1. Li4TaBiV2O12 (R3, rhombohedral), ε_biax = +2.4% in the (0001) plane, all other strains zero: optB88-vdW calculated smallest valence-to-conduction band gap at the same k-point 1.585 eV
2. BaSrZr2O6 (Amm2), started as Amm2: LDA calculated smallest valence-to-conduction band gap at the same k-point 3.431 eV
3. SrBiO2I (Cmcm, orthorhombic), -0.5% [100] uniaxial strain: HSE06@PBE calculated smallest valence-to-conduction band gap at the same k-point 4.256 eV
4. Li3BiSe3 (R3c, rhombohedral): LDA calculated smallest valence-to-conduction band gap at the same k-point 2.303 eV
5. Ge13Si3 (Cm), -0.5% uniaxial strain along [010]: HSE06@PBE calculated smallest valence-to-conduction band gap at the same k-point 0.737 eV
6. Hf3TiO8 (C222, orthorhombic): HSE06 calculated smallest valence-to-conduction band gap at the same k-point 4.673 eV
7. antiperovskite Sr3SnO (Pm-3m): r2SCAN (remark: doubtful: the gap is so narrow that the bands may be crossed or inverted) calculated smallest valence-to-conduction band gap at the same k-point 0.039 eV
8. rock-salt barium selenide (Fm-3m, cubic): revPBE calculated smallest valence-to-conduction band gap at the same k-point 2.317 eV [experimental value: smallest direct gap 3.66 eV (NaCl type, single crystal, 2 K, direct gap at X point)]
9. Sc2LuAlO6 (P-6m2, hexagonal): r2SCAN calculated smallest valence-to-conduction band gap at the same k-point 4.152 eV
10. SnPtSe4, sheet: PBE calculated smallest valence-to-conduction band gap at the same k-point 1.308 eV
11. SnNCl (P3m1), -1% uniaxial strain along [1-100]: HSE06@PBE calculated smallest valence-to-conduction band gap at the same k-point 1.954 eV
12. Mg2TiGeO6 (R3, rhombohedral), -3% equibiaxial strain in (0001): HSE06 calculated smallest valence-to-conduction band gap at the same k-point 5.322 eV